Simulation summary

harmonic transition-state theory on RPBE//rev-vdW-DF2 gives the reaction Zn(C2H5)(acac)* → Zn(acac)* + C2H5* on Ru(0001) (acac: acetylacetonate) a log10(kf/s⁻¹) at 200 °C of 9.2, a log10(kf/s⁻¹) at 300 °C of 9.9, a log10(kf/s⁻¹) at 400 °C of 10.4, a log10 of the site-normalized backward rate constant in s⁻¹ at unit coverages, 300 °C of 10.8 and a log10 of the reaction probability per gas-surface collision at 300 °C of -10.1.
harmonic transition-state theory on RPBE//rev-vdW-DF2 gives breakdown of CC(O)O already adsorbed on molybdenum (110) into CO₂* and adsorbed C a log10(kf/s⁻¹) at 200 °C of 5.5, a log10(kf/s⁻¹) at 300 °C of 7.0, a log10(kf/s⁻¹) at 400 °C of 8.1 and a log10 of the site-normalized backward rate constant in s⁻¹ at unit coverages, 300 °C of 2.8.
harmonic transition-state theory on optB88-vdW//rev-vdW-DF2 gives the reaction COH* → OH* + C* on Rh(211) (remark: the same calculation in rev-vdW-DF2 missed its lab check on barriers) a log10(kf/s⁻¹) at 200 °C of 2.8, a log10(kf/s⁻¹) at 300 °C of 4.5, a log10(kf/s⁻¹) at 400 °C of 5.7 and a log10 of the site-normalized backward rate constant in s⁻¹ at unit coverages, 300 °C of 0.5.